{"compound": "(101)-oriented alpha-cristobalite SiO2 with 4.9 Q3 Si-OH surface sites per nm²", "system": "band of the Si-O stretch of OH bonded to Si (mixed with the bend of OH bonded to Si; motion of the slab's own bonds; 6 modes per cell) at the reacting site before the step O-H* + HfCp2Me2 → O-Hf(C5H5)2Me* + CH4, slab model with a cell area of 1.6 nm²", "method": "r2SCAN+rVV10", "remark": "such values missed their lab check in r2SCAN+rVV10", "harmonic vibrational frequency (intensity-weighted average) [cm⁻¹]": 916, "harmonic freq. (deuterated, H → D) [cm⁻¹]": 880}